DFT results

- La8SnSb5 in #82: r2SCAN+rVV10 lanthanum 5d occupation number per atom 2.2, centre of gravity of the occupied La 5d states with respect to the Fermi energy -2.03 eV, lanthanum 4f occupation number per atom 0.1, centre of gravity of the occupied La 4f states with respect to the Fermi energy -1.67 eV, tin 5s occupation number per atom 1.3, centre of gravity of the occupied Sn 5s states with respect to the Fermi energy -7.03 eV
- Mg8Ga2Ge in C2/m: r2SCAN germanium 4p occupation number per atom 4.4, centre of gravity of the occupied Ge 4p states with respect to the Fermi energy -2.86 eV
- C14H28Al4B2Br14N4 in #2: r2SCAN+rVV10 boron 2p occupation number per atom 2.2, boron 2p band centre (filled states only, valence band top at zero) -4.87 eV, carbon 2p occupation number per atom 2.9, carbon 2p band centre (filled states only, valence band top at zero) -4.98 eV, bromine 4p occupation number per atom 5.4, bromine 4p band centre (filled states only, valence band top at zero) -1.86 eV
- K2Tl2MnO6 in C2/m: r2SCAN manganese 3d occupation number per atom 4.8, manganese 3d band centre (filled states only, valence band top at zero) -2.91 eV, oxygen 2p occupation number per atom 5.0, oxygen 2p band centre (filled states only, valence band top at zero) -2.02 eV
- C13H16N4O2 in #2: r2SCAN+rVV10 carbon 2p occupation number per atom 2.7, carbon 2p band centre (filled states only, valence band top at zero) -5.29 eV, hydrogen 1s occupation number per atom 0.6, hydrogen 1s band centre (filled states only, valence band top at zero) -6.20 eV, oxygen 2p occupation number per atom 4.7, oxygen 2p band centre (filled states only, valence band top at zero) -4.45 eV
- C12H16N2OS in P-1: r2SCAN+rVV10 nitrogen 2p occupation number per atom 3.6, nitrogen 2p band centre (filled states only, valence band top at zero) -6.03 eV, sulfur 3p occupation number per atom 4.4, sulfur 3p band centre (filled states only, valence band top at zero) -1.14 eV
- CuIrTe4 in C2/m: r2SCAN+rVV10 tellurium 5p occupation number per atom 4.1, centre of gravity of the occupied Te 5p states with respect to the Fermi energy -3.56 eV
- Y3MgAgAu2Al2 in Amm2: r2SCAN yttrium 4d occupation number per atom 2.2, centre of gravity of the occupied Y 4d states with respect to the Fermi energy -2.26 eV, silver 4d occupation number per atom 9.7, centre of gravity of the occupied Ag 4d states with respect to the Fermi energy -5.67 eV, gold 5d occupation number per atom 9.5, centre of gravity of the occupied Au 5d states with respect to the Fermi energy -5.27 eV
- holmium(III) telluride in #70: r2SCAN+rVV10 holmium 5d occupation number per atom 1.9, tellurium 5s occupation number per atom 1.7, tellurium 5s band centre (filled states only, valence band top at zero) -10.57 eV, tellurium 5p occupation number per atom 4.6, tellurium 5p band centre (filled states only, valence band top at zero) -2.13 eV
- TlSrSbI6 in #149: r2SCAN+rVV10 thallium 6s occupation number per atom 2.0, thallium 6s band centre (filled states only, valence band top at zero) -4.19 eV, thallium 6p occupation number per atom 1.0, antimony 5s occupation number per atom 2.0, antimony 5s band centre (filled states only, valence band top at zero) -8.31 eV, antimony 5p occupation number per atom 2.4
- La2NiAg in #123: r2SCAN silver 4d occupation number per atom 9.7, centre of gravity of the occupied Ag 4d states with respect to the Fermi energy -5.07 eV
- CIPS (CuInP2S6) in Cc: r2SCAN+rVV10 copper 3d occupation number per atom 9.7, copper 3d band centre (filled states only, valence band top at zero) -1.24 eV, indium 5s occupation number per atom 1.0, indium 5s band centre (filled states only, valence band top at zero) -6.26 eV, indium 5p occupation number per atom 1.6, phosphorus 3p occupation number per atom 2.9